According to r2SCAN, Co at a Ni site of the [001] Σ5 (210) symmetric tilt grain boundary in C1 (CaF2-type) NiSi2 (solute on the Ni site 1.9 Å away from the interface plane, boundary area of 1.30 nm² per solute atom) (remark: not checked against measurements) has an energy change on moving the solute from a substitutional site in bulk NiSi2 to the segregation site of 0.13 eV.